DFT results

DFT-LDA run on Gd,F-codoped t-Hf0.5Zr0.5O2 (P42/nmc) with 3.12% Gd on the cation sublattice and 1.56% F on the anion sublattice, cell and ions relaxed to zero stress, single Zr16Hf15GdO63F SQS cell (remark: not checked against measurements) finished: smallest pseudocubic lattice constant = 5.029 angstrom, bpc (apc ≤ bpc ≤ cpc) = 5.032 angstrom, longest pseudocubic lattice constant = 5.116 angstrom
r2SCAN meta-GGA run on tetragonal (P42/nmc) Hf0.5Zr0.5O2 with Ba on 3.12% of the cation sites and compensating vacancies on 1.56% of the O sites, clamped to the polar phase's (001) plane at +2% biaxial strain, in its own lowest orientation, one quasi-random Zr16Hf15BaO63 cell (remark: not checked against measurements; the tetragonal cell is distorted, and is tetragonal only on average) finished: smallest pseudocubic lattice constant = 5.102 angstrom, bpc (apc ≤ bpc ≤ cpc) = 5.156 angstrom, longest pseudocubic lattice constant = 5.394 angstrom
r2SCAN meta-GGA run on Ba-doped m-ZrO2 (P21/c), 3.12 cat% Ba, with 1.56% compensating O vacancies, on a (001) polar-phase template at 0% epitaxial strain, in its own energetically favored orientation, one Zr31BaO63 quasirandom configuration (remark: not checked against measurements) finished: smallest pseudocubic lattice constant = 5.074 angstrom, bpc (apc ≤ bpc ≤ cpc) = 5.308 angstrom, longest pseudocubic lattice constant = 5.318 angstrom
DFT-LDA run on Sr-doped m-HfO2 (P21/c), 3.12 cat% Sr, with 1.56% compensating O vacancies, on a (001) polar-phase template at -3% epitaxial strain, in its own energetically favored orientation, one Hf31SrO63 quasirandom configuration (remark: not checked against measurements) finished: smallest pseudocubic lattice constant = 4.833 angstrom, bpc (apc ≤ bpc ≤ cpc) = 5.037 angstrom, longest pseudocubic lattice constant = 5.347 angstrom
r2SCAN meta-GGA run on Mn-doped m-Hf0.5Zr0.5O2 (P21/c), 3.12 cat% Mn, with 1.56% compensating O vacancies, cell and ions relaxed to zero stress, single Zr16Hf15MnO63 SQS cell (remark: not checked against measurements) finished: smallest pseudocubic lattice constant = 5.139 angstrom, bpc (apc ≤ bpc ≤ cpc) = 5.198 angstrom, longest pseudocubic lattice constant = 5.315 angstrom
r²SCAN+rVV10 run on magnesium-doped HfO2 in the polar Pca2_1 phase, Mg on 3.12% of cation sites with compensating V_O on 1.56% of O sites, on a (001) polar-phase template at 0% epitaxial strain, in its own energetically favored orientation, one Hf31MgO63 quasirandom configuration (remark: not checked against measurements) finished: smallest pseudocubic lattice constant = 5.015 angstrom, bpc (apc ≤ bpc ≤ cpc) = 5.055 angstrom, longest pseudocubic lattice constant = 5.223 angstrom
DFT (PBEsol) run on (Ge, Ti) co-doped monoclinic ZrO2 (P21/c) with 3.12% Ge and 3.12% Ti on the cation sites, cell and ions relaxed to zero stress, single Zr30GeTiO64 SQS cell (remark: not checked against measurements) finished: smallest pseudocubic lattice constant = 5.112 angstrom, bpc (apc ≤ bpc ≤ cpc) = 5.176 angstrom, longest pseudocubic lattice constant = 5.304 angstrom
r²SCAN+rVV10 run on tetragonal (P42/nmc) ZrO2 with Zn on 3.12% of the cation sites and compensating vacancies on 1.56% of the O sites, clamped to the polar phase's (001) plane at -2% biaxial strain, in its own lowest orientation, one quasi-random Zr31ZnO63 cell (remark: not checked against measurements) finished: smallest pseudocubic lattice constant = 4.957 angstrom, bpc (apc ≤ bpc ≤ cpc) = 5.158 angstrom, longest pseudocubic lattice constant = 5.211 angstrom
r2SCAN meta-GGA run on O-deficient t-ZrO2 (P42/nmc) with 3.12% of O sites vacant and uncompensated, Zr32O62 cell, energetically most favorable orientation of this phase when held to the polar phase's (111) plane at +2% equibiaxial strain (remark: not checked against measurements; the tetragonal cell is distorted, and is tetragonal only on average) finished: smallest pseudocubic lattice constant = 5.118 angstrom, bpc (apc ≤ bpc ≤ cpc) = 5.124 angstrom, longest pseudocubic lattice constant = 5.266 angstrom
DFT (PBEsol) run on yttrium-doped Hf0.5Zr0.5O2 in the polar Pca2_1 phase, Y on 6.25% of cation sites with compensating V_O on 1.56% of O sites, on a (111) polar-phase template at 0% epitaxial strain, in its own energetically favored orientation, one Hf15Zr15Y2O63 quasirandom configuration (remark: not checked against measurements) finished: smallest pseudocubic lattice constant = 5.052 angstrom, bpc (apc ≤ bpc ≤ cpc) = 5.091 angstrom, longest pseudocubic lattice constant = 5.247 angstrom
DFT (PBEsol) run on monoclinic Hf0.5Zr0.5O2 of space group P21/c doped with Y (6.25% of cation sites) and Ti (3.12% of cation sites), compensated by vacancies on 1.56% of O sites, cell and ions relaxed to zero stress, single Zr15Hf14Y2TiO63 SQS cell (remark: not checked against measurements) finished: smallest pseudocubic lattice constant = 5.139 angstrom, bpc (apc ≤ bpc ≤ cpc) = 5.197 angstrom, longest pseudocubic lattice constant = 5.288 angstrom
DFT (PBEsol) run on silicon-doped tetragonal-phase ZrO2 (P42/nmc), doping level 18.8% of cation sites, cell and ions relaxed to zero stress, single Zr26Si6O64 SQS cell (remark: not checked against measurements; the tetragonal cell is distorted, and is tetragonal only on average) finished: smallest pseudocubic lattice constant = 4.994 angstrom, bpc (apc ≤ bpc ≤ cpc) = 5.020 angstrom, longest pseudocubic lattice constant = 5.221 angstrom
DFT (PBEsol) run on Al-doped, O-deficient tetragonal HfO2 (P42/nmc) with Al on 18.8% of cation sites and compensating vacancies on 4.69% of O sites, cell and ions relaxed to zero stress, single Hf26Al6O61 SQS cell (remark: not checked against measurements; the tetragonal cell is distorted, and is tetragonal only on average) finished: smallest pseudocubic lattice constant = 4.979 angstrom, bpc (apc ≤ bpc ≤ cpc) = 5.043 angstrom, longest pseudocubic lattice constant = 5.136 angstrom
r2SCAN meta-GGA run on non-polar orthorhombic (Pbcn) HfO2 with Mg on 6.25% of the cation sites and compensating vacancies on 3.12% of the O sites, stress-free, one quasi-random Hf30Mg2O62 cell (remark: not checked against measurements) finished: smallest pseudocubic lattice constant = 4.926 angstrom, bpc (apc ≤ bpc ≤ cpc) = 5.211 angstrom, longest pseudocubic lattice constant = 5.687 angstrom
DFT (PBEsol) run on monoclinic (P21/c) ZrO2 with Al on 12.5% of the cation sites and F on 6.25% of the anion sites, stress-free, one quasi-random Zr28Al4O60F4 cell (remark: not checked against measurements) finished: smallest pseudocubic lattice constant = 5.088 angstrom, bpc (apc ≤ bpc ≤ cpc) = 5.126 angstrom, longest pseudocubic lattice constant = 5.329 angstrom
r2SCAN meta-GGA run on monoclinic Hf0.5Zr0.5O2 of space group P21/c doped with La (6.25% of cation sites) and Ce (3.12% of cation sites), compensated by vacancies on 1.56% of O sites, cell and ions relaxed to zero stress, single Zr15Hf14La2CeO63 SQS cell (remark: not checked against measurements) finished: smallest pseudocubic lattice constant = 5.173 angstrom, bpc (apc ≤ bpc ≤ cpc) = 5.252 angstrom, longest pseudocubic lattice constant = 5.326 angstrom
DFT-LDA run on N-doped m-Hf0.5Zr0.5O2 (P21/c), 9.38% of anion sites substituted, with 4.69% compensating O vacancies, cell and ions relaxed to zero stress, single Hf16Zr16O55N6 SQS cell (remark: not checked against measurements) finished: smallest pseudocubic lattice constant = 5.112 angstrom, bpc (apc ≤ bpc ≤ cpc) = 5.128 angstrom, longest pseudocubic lattice constant = 5.246 angstrom
r²SCAN+rVV10 run on P21/c ZrO2 with 6.25% of the cations replaced by Ce, on a (001) polar-phase template at +2% epitaxial strain, in its own energetically favored orientation, one Zr30Ce2O64 quasirandom configuration (remark: not checked against measurements) finished: smallest pseudocubic lattice constant = 5.181 angstrom, bpc (apc ≤ bpc ≤ cpc) = 5.189 angstrom, longest pseudocubic lattice constant = 5.394 angstrom
DFT-LDA run on polar orthorhombic (Pca21) Hf0.5Zr0.5O2 with Ca on 3.12% of the cation sites and compensating vacancies on 1.56% of the O sites, clamped to the polar phase's (111) plane at 0% biaxial strain, in its own lowest orientation, one quasi-random Zr16Hf15CaO63 cell (remark: not checked against measurements) finished: smallest pseudocubic lattice constant = 5.007 angstrom, bpc (apc ≤ bpc ≤ cpc) = 5.034 angstrom, longest pseudocubic lattice constant = 5.197 angstrom
DFT-LDA run on Be-doped, O-deficient tetragonal Hf0.5Zr0.5O2 (P42/nmc) with Be on 3.12% of cation sites and compensating vacancies on 1.56% of O sites, on a (001) polar-phase template at -2% epitaxial strain, in its own energetically favored orientation, one Zr16Hf15BeO63 quasirandom configuration (remark: not checked against measurements) finished: smallest pseudocubic lattice constant = 4.895 angstrom, bpc (apc ≤ bpc ≤ cpc) = 5.051 angstrom, longest pseudocubic lattice constant = 5.087 angstrom
r2SCAN meta-GGA run on tetragonal ZrO2 (P42/nmc), epitaxially strained to the (011) plane of the polar phase at +2% biaxial strain, in its own lowest-energy orientation (remark: not checked against measurements) finished: smallest pseudocubic lattice constant = 5.094 angstrom, bpc (apc ≤ bpc ≤ cpc) = 5.094 angstrom, longest pseudocubic lattice constant = 5.392 angstrom
DFT (PBEsol) run on (La, W) co-doped monoclinic HfO2 (P21/c) with 6.25% La and 3.12% W on the cation sites, cell and ions relaxed to zero stress, single Hf29La2WO64 SQS cell (remark: not checked against measurements) finished: smallest pseudocubic lattice constant = 5.135 angstrom, bpc (apc ≤ bpc ≤ cpc) = 5.207 angstrom, longest pseudocubic lattice constant = 5.303 angstrom
r²SCAN+rVV10 run on scandium-doped ZrO2 in the polar Pca2_1 phase, Sc on 6.25% of cation sites with compensating V_O on 1.56% of O sites, on a (111) polar-phase template at -3% epitaxial strain, in its own energetically favored orientation, one Zr30Sc2O63 quasirandom configuration (remark: not checked against measurements) finished: smallest pseudocubic lattice constant = 5.015 angstrom, bpc (apc ≤ bpc ≤ cpc) = 5.047 angstrom, longest pseudocubic lattice constant = 5.190 angstrom
HSE06 hybrid DFT run on tetragonal (P42/nmc) HfO2 with Cd on 9.38% of the cation sites and compensating vacancies on 4.69% of the O sites, stress-free, one quasi-random Hf29Cd3O61 cell (remark: not checked against measurements; the tetragonal cell is distorted, and is tetragonal only on average) finished: smallest pseudocubic lattice constant = 5.104 angstrom, bpc (apc ≤ bpc ≤ cpc) = 5.107 angstrom, longest pseudocubic lattice constant = 5.143 angstrom
r2SCAN meta-GGA run on polar orthorhombic (Pca21) ZrO2 with Gd on 6.25% of the cation sites and compensating vacancies on 1.56% of the O sites, clamped to the polar phase's (001) plane at -3% biaxial strain, in its own lowest orientation, one quasi-random Zr30Gd2O63 cell (remark: not checked against measurements) finished: smallest pseudocubic lattice constant = 4.946 angstrom, bpc (apc ≤ bpc ≤ cpc) = 5.133 angstrom, longest pseudocubic lattice constant = 5.361 angstrom
r2SCAN meta-GGA run on monoclinic (P21/c) HfO2 with Ce on 12.5% of the cation sites, with the dopants filling adjacent cation planes in turn, normal to the polar phase's a axis, stress-free, Hf28Ce4O64 cell finished: smallest pseudocubic lattice constant = 5.174 angstrom, bpc (apc ≤ bpc ≤ cpc) = 5.222 angstrom, longest pseudocubic lattice constant = 5.339 angstrom
r2SCAN meta-GGA run on tetragonal (P42/nmc) ZrO2 co-doped with 6.25 at.% Ga and 6.25 at.% Nb (cation basis), cell and ions relaxed to zero stress, single Zr28Ga2Nb2O64 SQS cell (remark: not checked against measurements) finished: smallest pseudocubic lattice constant = 5.074 angstrom, bpc (apc ≤ bpc ≤ cpc) = 5.077 angstrom, longest pseudocubic lattice constant = 5.264 angstrom
DFT-LDA run on t-Hf0.5Zr0.5O2 (space group P42/nmc) co-doped with 6.25% Y and 6.25% Sc on cation sites plus 3.12% compensating V_O per O site, cell and ions relaxed to zero stress, single Hf14Zr14Y2Sc2O62 SQS cell (remark: not checked against measurements) finished: smallest pseudocubic lattice constant = 5.035 angstrom, bpc (apc ≤ bpc ≤ cpc) = 5.036 angstrom, longest pseudocubic lattice constant = 5.076 angstrom
HSE06 hybrid DFT run on Ga,F-codoped t-Hf0.5Zr0.5O2 (P42/nmc) with 6.25% Ga on the cation sublattice and 3.12% F on the anion sublattice, cell and ions relaxed to zero stress, single Hf15Zr15Ga2O62F2 SQS cell (remark: not checked against measurements; the tetragonal cell is distorted, and is tetragonal only on average) finished: smallest pseudocubic lattice constant = 5.069 angstrom, bpc (apc ≤ bpc ≤ cpc) = 5.072 angstrom, longest pseudocubic lattice constant = 5.213 angstrom
DFT-LDA run on Sc/Ta-codoped HfO2 in the antipolar Pbca phase, 12.5 cation% Sc and 12.5 cation% Ta, cell and ions relaxed to zero stress, single Hf24Sc4Ta4O64 SQS cell (remark: not checked against measurements) finished: smallest pseudocubic lattice constant = 4.924 angstrom, bpc (apc ≤ bpc ≤ cpc) = 4.983 angstrom, longest pseudocubic lattice constant = 5.154 angstrom
DFT-LDA run on t-ZrO2 (space group P42/nmc) co-doped with 6.25% Y and 6.25% Ga on cation sites plus 3.12% compensating V_O per O site, cell and ions relaxed to zero stress, single Zr28Y2Ga2O62 SQS cell (remark: not checked against measurements) finished: smallest pseudocubic lattice constant = 5.038 angstrom, bpc (apc ≤ bpc ≤ cpc) = 5.070 angstrom, longest pseudocubic lattice constant = 5.072 angstrom
HSE06 hybrid DFT run on tetragonal (P42/nmc) ZrO2 doped with Si on 6.25% of the cation sites, plus uncompensated vacancies on 1.56% of the O sites, cell and ions relaxed to zero stress, single Zr30Si2O63 SQS cell (remark: not checked against measurements; the tetragonal cell is distorted, and is tetragonal only on average) finished: smallest pseudocubic lattice constant = 5.059 angstrom, bpc (apc ≤ bpc ≤ cpc) = 5.062 angstrom, longest pseudocubic lattice constant = 5.209 angstrom